{"compound": "Ca2La2Pd2CuAg", "space_group": "Cm", "system": "at 1.5 GPa", "method": "r2SCAN", "V/N [Å3/atom]": 24.6}
{"compound": "Ba2AgMg4Al3", "space_group": "P-4m2, #115", "method": "r2SCAN", "density [g/cc]": 3.374, "average nearest-neighbor distance [Å]": 3.009, "lattice parameter a [Å]": 4.929, "length of lattice vector c [Å]": 11.36, "average distance from the Mg site to its first coordination shell [Å]": 2.846}
{"compound": "Zr2VNi3", "space_group": "R-3m, #166", "method": "r2SCAN", "N(E) within ~0.2 eV of E_F [states/eV per atom]": 1.216}
{"compound": "Au6NiBi", "space_group": "P4/mmm, #123", "method": "PBEsol", "remark": "without LO-TO splitting", "highest optical phonon frequency at Γ [1/cm]": 160}
{"compound": "Pt5Al7", "space_group": "Amm2", "system": "on the lattice of Ag5Al7", "method": "HSE12", "computed energy band gap [eV]": 0.00}
{"compound": "PbHfS3", "space_group": "R3c, #161", "method": "B1WC", "computed energy band gap [eV]": 1.99}
{"compound": "AuGe4", "space_group": "Ccce, #68", "system": "+2.4% (010) biaxial strain", "method": "r2SCAN", "V/N [Å3/atom]": 19.4}
{"compound": "C6H4ClP3", "space_group": "P-1, #2", "method": "LDA", "remark": "doubtful: it includes the strain energy of another functional's geometry", "formation enthalpy [eV atom⁻¹]": 0.22}
{"compound": "Ag3HfBr7", "space_group": "Cm, #8", "method": "r2SCAN", "remark": "doubtful", "electron effective mass m* [mₑ]": 1.43}
{"compound": "TiNi2Ga", "space_group": "P4/mmm, #123", "method": "BEEF-vdW", "computed energy band gap [eV]": 0.00}
{"compound": "ordered ScHf2.5Zr0.5N4", "space_group": "I4/mmm, #139", "system": "(110) biaxial strain, ε_∥ = -3%, ε_⊥ = 0", "method": "PBEsol", "N(E) within ~0.4 eV of E_F [states/eV per atom]": 0.267, "energy difference ΔE with respect to the unstrained lattice [meV/atom]": 50.56, "average in-plane stress (σ_xx + σ_yy)/2 (tensile > 0) [GPa]": -25.71}
{"compound": "K2MnCl4Br2", "space_group": "I4/mmm, #139", "system": "[001] axis strained uniaxially by +2.4%", "method": "LDA", "m_h* (harmonic average over directions) [mₑ]": 1.218, "highest spin magnetic moment among all atomic sites [μ_B]": 2.781, "magnetocrystalline anisotropy energy (positive for an easy axis) [meV/atom]": -0.038, "E_MCA/V (easy axis positive) [MJ/m³]": -0.232, "orbital magnetic moment of the most magnetic element [μ_B]": 0.001}
{"compound": "La2HfRh4Ge3", "space_group": "P-4m2, #115", "method": "BEEF-vdW", "V/N [Å3/atom]": 19.7}
{"compound": "Ag2HgSbTe4", "space_group": "I-42m", "method": "WC", "remark": "doubtful: it includes the strain energy of another functional's geometry", "formation enthalpy [eV atom⁻¹]": 0.02}
{"compound": "indium disilicate (In2Si2O7)", "space_group": "C2/m, #12", "system": "-4.5% (010) biaxial strain", "method": "HSE06", "electron effective mass m* [mₑ]": 0.39}
{"compound": "I-copper tungsten sulfide", "space_group": "I-42m, #121", "method": "rev-vdW-DF2", "polycrystalline shear modulus in the Voigt-Reuss-Hill approximation [GPa]": 20.19, "VRH Young's modulus [GPa]": 49.39, "elastic constant C11 [GPa]": 114.8, "elastic constant C12 [GPa]": 12.82, "elastic constant C13 [GPa]": 11.50}
{"compound": "Fe2Ni3Cu", "space_group": "P4/mmm, #123", "system": "+1.5% (110) biaxial strain", "method": "r2SCAN", "total magnetic moment per atom [μ_B/atom]": 1.23}
{"compound": "SnVF5", "space_group": "Immm", "system": "spins alternating (001) planes", "method": "LDA+U", "highest spin magnetic moment among all atomic sites [μ_B]": 1.841}
{"compound": "La6C2BiSb", "space_group": "Fm-3m, #225", "method": "MACE-MPA-0 (machine-learned potential)", "compression modulus [GPa]": 55}
{"compound": "Cr2NiCu", "space_group": "P4/mmm, #123", "method": "r2SCAN", "total magnetic moment per atom [μ_B/atom]": 0.00}
{"compound": "Ni3Ag7", "space_group": "C2/m, #12", "method": "PET-OMat-S (machine-learned potential)", "formation enthalpy [eV atom⁻¹]": 0.19}
{"compound": "SrFeSb2O6", "space_group": "R3", "method": "LDA+U", "total magnetic moment per atom [μ_B/atom]": 0.40}
{"compound": "CaCoAs2", "space_group": "P4/nmm, #129", "system": "at 6 GPa", "method": "r2SCAN+rVV10", "N(E) within ~0.2 eV of E_F [states/eV per atom]": 0.648}
{"compound": "Hf3Zr3PtLi", "space_group": "R3", "method": "PBEsol", "remark": "without LO-TO splitting", "highest optical phonon frequency at Γ [1/cm]": 400}
{"compound": "Li2Se2AsPS2", "space_group": "Pm, #6", "method": "PET-MAD-S 1.6 (machine-learned potential)", "V/N [Å3/atom]": 20.3}
{"compound": "Kr", "space_group": "Fm-3m", "system": "at 4.5 GPa", "method": "HSE06+D3", "lattice parameter a [Å]": 5.084, "density [g/cc]": 4.236, "average nearest-neighbor distance [Å]": 3.595, "mean distance between the krypton site and the 12 closest atoms [Å]": 3.595, "lab value": "Kr (solid, Fm-3m) at ambient pressure: density = 3.09 g/cm³ (solid, cryogenic)"}
{"compound": "Cu4ScInAl2S4Se4", "space_group": "C2", "system": "-1% biaxial strain in the (100) plane", "method": "HSE06", "computed smallest direct gap [eV]": 2.088}
{"compound": "CsLiHgF6", "space_group": "P312", "method": "r2SCAN", "N(E) within ~0.4 eV of E_F [states/eV per atom]": 0.602}
{"compound": "Sr2Ca2Bi2Se", "space_group": "I4/mmm, #139", "system": "at 4 GPa", "method": "r2SCAN", "lattice parameter a [Å]": 5.197, "length of lattice vector c [Å]": 16.99, "density [g/cc]": 5.445, "average nearest-neighbor distance [Å]": 2.907, "shortest Sr–X distance (X in the first shell) [Å]": 3.017, "longest Sr bond length in the first coordination shell [Å]": 3.258}
{"compound": "Zr2WAl", "space_group": "P4/mmm", "method": "SCAN", "N(E) within ~0.2 eV of E_F [states/eV per atom]": 0.529, "mean Fermi velocity ⟨v_F⟩ [10⁵ m/s]": 4.569}
{"compound": "Sc6S2OSe6", "space_group": "Imm2", "system": "-3.6% biaxial strain in the (001) plane, other dimensions held", "method": "HSE06", "computed smallest direct gap [eV]": 3.243, "energy difference ΔE with respect to the unstrained lattice [meV/atom]": 10.45, "average in-plane stress (σ_xx + σ_yy)/2 (tensile > 0) [GPa]": -1.531}
{"compound": "Mo4GaTe4Se4", "space_group": "F-43m, #216", "system": "+0.75% (001) biaxial strain", "method": "PBEsol", "density [g/cc]": 7.114, "average nearest-neighbor distance [Å]": 2.501, "shortest Te–X distance (X in the first shell) [Å]": 2.545, "longest Te bond length in the first coordination shell [Å]": 2.545, "lattice strain Δd/d_0 of the (001) planes [%]": -0.874}